Calculated properties

PBE0-D3(BJ)/SMD//B3LYP-D4 gives the aqueous cleavage of the P-O bond of PO(OH)2-OPO(OH)2 (a cluster model of phosphosilicate glass) by F⁻ (with 3 extra explicit water molecules and 1 M etchant, via an associative route) (remark: this method missed its lab check) a Gibbs free energy of association of the separated reactants into the reactant complex at 25 °C of -68.0 kJ/mol.

binary-encounter-Bethe (BEB) theory on G0W0 levels//ωB97X-D3(BJ) predicts that gaseous Mo(C4H6)(CO)2 (name: (butadiene)dicarbonylmolybdenum) (remark: not checked against measurements) has a maximum total electron-impact ionization cross section of 23.7 Å² and an energy of the electron-impact ionisation cross-section maximum of 74 eV.